DFT results

isolated slab with 8 metal-atom layers built from bulk P42/nmc Hf0.5Zr0.5O2 in the (100) orientation, indexing basis (a, b, c) = (3.6, 3.6, 5.2) Å, interleaved Hf and Zr planes, 1×2 surface mesh, both faces bare / LDA on r2SCAN+rVV10 geometries (remark: not checked against measurements; it may have no barrier to the lower form; only metastable) / surface energy (mean of both faces) 1.76 J m⁻² / relative energy with the bulk monoclinic (P21/c) phase set to zero 595.3 meV per cation / absolute electrostatic potential energy difference between the vacuum regions on either side of the slab 0.35 eV